When $\mathrm{Cd_{Al}}$ in CoCuAl in F$\bar{4}$3m, no. 216 (substituted fraction x = 1/8) is calculated with MACE-MPA-0 (machine-learned potential), the substitution energy is 1.21 eV.
When Zr substituting for Mo in β-MoSi2 in P6222 (1 in 9) is calculated with PBE+rVV10L (remark: doubtful: it includes the strain energy of another functional's geometry), the substitution energy is 0.12 eV.
When $\mathrm{Al_{Si}}$ (site 1 of 2) in ordered Sn$_{0.1}$Si$_{0.4}$Ge$_{0.5}$ in I$\bar{4}$m2, no. 119 (substituted fraction x = 1/12) is calculated with PET-MAD-S 1.6 (machine-learned potential), the substitution energy is -0.12 eV.
We ran PET-OMat-S (machine-learned potential) on $\mathrm{Zr_{Sc}}$ in ScGe$_{2}$SbTe$_{5}$ in P3m1, no. 156 (substituted fraction x = 1/4) (remark: doubtful: it includes the strain energy of another functional's geometry) and found that its substitution energy is 0.76 eV.
We ran DFT (PBEsol) on S substituting for As (site 3 of 3) in Al6PAs3Sb2 in P1 (1 in 6) (remark: doubtful: it includes the strain energy of another functional's geometry) and found that its substitution energy is -0.06 eV.
We ran AM05 on $\mathrm{Sn_{In}}$ in In$_{3}$ScAl$_{2}$N$_{6}$ in P31m, no. 157 (substituted fraction x = 1/9) (remark: doubtful: it includes the strain energy of another functional's geometry) and found that its substitution energy is 0.76 eV.
When $\mathrm{Al_{Si}}$ in beta-cristobalite silicon dioxide in I$\bar{4}$2d, no. 122 (doped at 1 in 8, biaxially strained by +1% in the (001) plane) is calculated with DFT (PBE), the substitution energy is 2.41 eV.
We ran LAK on $\mathrm{Bi_{Te}}$ (next to 1 Mo and 2 W) in W$_{3}$MoSe$_{4}$Te$_{4}$ in Pmm2, no. 25 (substituted fraction x = 1/8) (remark: doubtful: it includes the strain energy of another functional's geometry) and found that its substitution energy is 1.76 eV.